Calculated properties

Crystal	Space group	Case	measured	Functional	Remark	Formation energy [eV per atom]
Cu3NiCo	No. 160	-	-	r2SCAN+rVV10	doubtful: it includes the strain energy of another functional's geometry	0.06
yttrium disilicate	No. 96	-	-	TM	-	-3.34
Zr5FePt2	Pbam	-	-	DFT (LDA)	doubtful: it includes the strain energy of another functional's geometry	-0.59
Al2ZnAu2	No. 59	-	-	optB88-vdW	doubtful: it includes the strain energy of another functional's geometry	-0.38
Mo4W2Nb	No. 69	-	-	PET-MAD-S 1.6 (machine-learned potential)	-	-0.02
Zn2Ti3N	No. 213	-	-	DFT-HSE06	doubtful: it includes the strain energy of another functional's geometry	-0.74
TiInCu3Se4	No. 215	-	-	DFT-PBEsol	-	-0.40
Al2InC	No. 194	-	-	DFT-HSE06	doubtful: it includes the strain energy of another functional's geometry	-0.03
VMo3S2Se6	No. 6	-	-	MACE-MPA-0 (machine-learned potential)	doubtful: it includes the strain energy of another functional's geometry	-0.70
Pt3Rh	No. 221	-	-	PET-MAD-S 1.6 (machine-learned potential)	-	-0.04
gadolinium orthogallate	No. 12	-	-	SevenNet-0 (machine-learned potential)	-	-2.57
Co3Cu	P4/mmm	-	-	DFT (LDA)	doubtful: it includes the strain energy of another functional's geometry	0.11
ordered WS1.5Te0.5	No. 10	2D sheet, 1-layer slab	-	r2SCAN+D3(BJ)	-	-0.65
Ag4CaP2	No. 65	-	-	DFT-HSE06	-	-0.32
CaZn3PS2Cl	Immm	-	-	DFT-r2SCAN	-	-0.88
Cr23C6-type Al3Co20B6	-	-	-	DFT-PBEsol	-	-0.33
CoFe3Ir4Zr4	No. 10	-	-	DFT-r2SCAN	-	-0.63
LaFI2	No. 194	-	-	r2SCAN+D3(BJ)	-	-2.93
Y12SiGeTe6Se4	No. 12	-	-	PET-MAD-S 1.6 (machine-learned potential)	-	-1.70
BiKSSe	No. 8	-	-	DFT-PBEsol	-	-0.81
Zn3Sr	No. 59	-	-	DFT-HSE06	doubtful: it includes the strain energy of another functional's geometry	-0.18
δ-platinum dibismuthide	-	-	-	DFT-HSE06	doubtful: it includes the strain energy of another functional's geometry	-0.34
lead titanate	No. 11	-	PbTiO3 (macedonite, P4mm): formation enthalpy -1198.7 kJ/mol, or -2.4847 eV/atom (298.15 K)	SevenNet-0+D3(BJ) (machine-learned potential)	-	-2.33
Pb5STeSe3	No. 44	-	-	BLYP	-	-0.63